First-principles data

Formula	Symmetry	Method	Result
Zr3RhGa3Ge2	No. 189	DFT (r2SCAN)	ρλ product along the least favorable axis 28.9 ×10⁻¹⁶ Ω m²; degree of spin polarization of the current -3 %
Hf3TcRu2	No. 123	DFT (r2SCAN)	density of states at the Fermi level with spin-orbit coupling 0.34 per eV per atom
Zr3Ag2	No. 139	DFT (r2SCAN)	mean Zr Bader volume 18.4 Å3; mean Ag Bader volume 23.7 Å3
BaCa2S3	No. 164	hybrid DFT (HSE06)	theoretical band-gap energy 3.0 eV
Y3Pd2Al7	R-3m	DFT (r2SCAN)	Y 4d partial density of states at the Fermi level per eV per Y atom 0.83; Pd 4d partial density of states at the Fermi level per eV per Pd atom 0.15; Al 3p partial density of states at the Fermi level per eV per Al atom 0.28
AlC3NS2Cl5	No. 2	r2SCAN+rVV10	formation energy -0.6 eV atom⁻¹
Zn6Sb	No. 123	DFT (r2SCAN)	CIELAB lightness L* 88; color coordinate a* 4; yellowness (b*) 4; C* 5
La5CoSb2	No. 55	r2SCAN+rVV10	optical dielectric constant (real part, 633 nm) 4.8; imaginary permittivity ε″ at 633 nm 15